{"compound": "H/Si(001)-(2×1), H-covered everywhere but the reaction site", "system": "reaction GeH3CH3(g) → GeH2CH3* + H* (dissociative adsorption) at neighbouring atoms of two dimers in one row (bare Si and bare Si), 2.36 nm² cell", "method": "r2SCAN+rVV10", "transition-state interatomic distance of the Ge–Si bond made in the reaction [Å]": 3.38, "transition-state interatomic distance of the H–Si bond made in the reaction [Å]": 1.70, "TS bond length of the Ge–H bond that is cleaved [Å]": 1.72, "lower bound on the TS imaginary frequency [cm^-1]": 51}